Crystal; Case; Theory; Remark; Ns↑ − Ns↓ in the atom's PAW sphere [electrons]; p-electron spin moment of the atom within its PAW sphere [electrons]
a-InGaZnO₄; "O atom (neighbours Ga at 1.89 Å (which has 4 O), Zn at 1.93 Å (4 O), In at 2.02 Å (4 O); 3.0 Å from the defect) at an O vacancy holding one H (charge 0; as H on metal; the missing O was bonded to 2 In, 1 Ga and 1 Zn; nearest metals In at 1.9 Å, In at 2.1 Å, Zn at 2.2 Å, Ga at 3.3 Å and Ga at 3.4 Å)"; LAK on r2SCAN geometries; "a learned potential made the glass; it may ionize in a larger cell; this form is never the stable one in HSE06"; 0.004; 0.056